DFT results

compound & system & functional & remark & result \\
\hline
F on O's site in a stack of amorphous HfO$_2$ between TiN(001) electrodes & at interface 1, 2.0 Å away from the last atomic plane of the electrode, bonded to 2×Hf and 1×Ti, 8.6×10¹³ cm⁻² & HSE06 & one site in one model & electron transfer to the electrode from the defect (QTAIM/Bader), number of electrons 0.48; fluorine Bader charge -0.82 e \\
Al on Hf's site in a stack of orthorhombic Hf0.5Zr0.5O2 between TiN(111) electrodes with 5.6 more O per nm² & 7.8 Å from the electrode's outer plane at interface 1, in the orthorhombic Hf0.5Zr0.5O2, at a site bonded to 7 O, 6.3×10¹³ per cm² & LAK & one site in one model & electron transfer to the electrode from the defect (QTAIM/Bader), number of electrons -0.37; aluminum Bader charge 2.60 e \\
N on O's site in a stack of monoclinic HfO2(001) between TaN(001) electrodes & 2.1 Å from the electrode's outer plane at interface 1, at a site bonded to 2 Hf + 1 Ta, 7.5×10¹³ per cm² & r²SCAN & one site in one model & electron transfer to the electrode from the defect (QTAIM/Bader), number of electrons 0.38; minimum bond length at the N atom (N–Ta bond) 1.98 angstrom; nitrogen Bader charge -1.75 e \\
oxygen vacancy in W(110)/a-Al$_2$O$_3$/W(110) stack & 3-fold Al-coordinated site in a-Al$_2$O$_3$, 3.7 Å from the electrode's outermost plane at interface 1, 8.8×10¹³ cm⁻² & HSE06 & one site in one model; unstable Bader basins & electron transfer to the electrode from the defect (QTAIM/Bader), number of electrons -0.04 \\
H on O's site in a stack of monoclinic HfO2(010) between W(110) electrodes & 1.5 Å from the electrode's outer plane at interface 1, at a site bonded to 1 Hf + 2 W, 9.4×10¹³ per cm² & GGA-PBEsol & one site in one model; includes another atom's leaving its site & electron transfer to the electrode from the defect (QTAIM/Bader), number of electrons 0.44; hydrogen Bader charge -0.52 e \\
interstitial O in a stack of amorphous SiO2 between Ru(0001) electrodes with 1.1 more O per nm² & 1.2 Å from the electrode's outer plane at interface 1, 10.5×10¹³ per cm² & GGA-PBEsol & one site in one model & electron transfer to the electrode from the defect (QTAIM/Bader), number of electrons -0.85; oxygen Bader charge -0.86 e \\
Al_Hf substitutional defect in an Pt(111)/amorphous HfO$_2$/Pt(111) metal-insulator-metal stack & 6-fold O-coordinated site in a-HfO$_2$, 3.1 Å from the electrode's outermost plane at interface 1, 9.9×10¹³ cm⁻² & r²SCAN & one site in one model & electron transfer to the electrode from the defect (QTAIM/Bader), number of electrons -0.41; minimum bond length at the Al atom (Al–O bond) 1.84 angstrom; aluminum Bader charge 2.60 e \\
interstitial O in a stack of amorphous Al2O3 between Mo(110) electrodes & 1.3 Å from the electrode's outer plane at interface 2, 8.9×10¹³ per cm² & r²SCAN & one site in one model & electron transfer to the electrode from the defect (QTAIM/Bader), number of electrons -0.98; minimum bond length at the O atom (O–Al bond) 2.01 angstrom; oxygen Bader charge -1.28 e \\